{"compound": "hexagonal Gd2O3", "system": "uniaxial strain ε = -3% along [1-100]", "method": "rigid-ion Morse (force field)", "lowest q = 0 optical phonon frequency ν_opt (minus sign if imaginary) [1/cm]": 87.24}